Within harmonic transition-state theory on optB88-vdW//rev-vdW-DF2, the reaction Mo(N(CH3)2)2* → Mo(CH3NCH2)(N(CH3)2)* + H* on Mo(111) (remark: the same calculation in rev-vdW-DF2 missed its lab check on barriers) is found to have a log10 kf(200 °C) in s⁻¹ of 8.6, a log10 kf(300 °C) in s⁻¹ of 9.3, a log10 kf(400 °C) in s⁻¹ of 9.9 and a base-10 logarithm of the per-site reverse rate constant in s⁻¹ at 300 °C and unit coverages of 7.3.
Within harmonic transition-state theory on RPBE//rev-vdW-DF2, the reaction Ru(CH3C(CH)CHC(CH2)CH3)(EtCp)* → Ru(EtCp)* + CH3C(CH)CHC(CH2)CH3* on Ru(10-15) (remark: no saddle, as the path falls straight to the products) is found to have a log10 kf(200 °C) in s⁻¹ of -2.4, a log10 kf(300 °C) in s⁻¹ of 0.2, a log10 kf(400 °C) in s⁻¹ of 2.1 and a base-10 logarithm of the per-site reverse rate constant in s⁻¹ at 300 °C and unit coverages of -3.0.